Calculated properties

r2SCAN+rVV10 run on Si(100)(2×1) with two H atoms per dimer (one on each Si), etch step (*Si)2(*SiH)Si• + SF4(g) → (*Si)2(*SiH)SiF + SF3(g) (the dangling bond taking F from SF4), 1.18 nm² cell finished: Si-F distance at the transition state (a bond that the reaction forms) = 2.23 Å, scissile F–S bond length in the transition structure = 1.86 Å, TS imag. freq. (lower limit) = 290 cm-1
r2SCAN+rVV10 run on a-SiO2 (1.4 free OH nm⁻²), etch step (*O)SiF3 + HF(g) → *OH + SiF4(g) (HF breaking the last Si-O back bond, with a neighbouring group of the surface as the proton's relay; once the site has reacted with 2 HF), at the Si that starts bonded to F at 1.56, F at 1.57, F at 1.58 and O at 1.59 Å, whose 1.59 Å bond breaks, 1.45 nm² cell (remark: one patch of a glass that a learned potential made; one site of one small amorphous model; the saddle covers only a later part of the step; the surface is metastable, as it has a lower form) finished: Si-F distance at the transition state (a bond that the reaction forms) = 1.59 Å, O-H distance at the TS (shorter of the two bonds formed) = 0.97 Å, O···H distance in the TS, longer of the two bonds that form = 1.36 Å, scissile F–H bond length in the transition structure = 4.51 Å, scissile O–H bond length in the transition structure = 1.18 Å, scissile Si–O bond length in the transition structure = 1.87 Å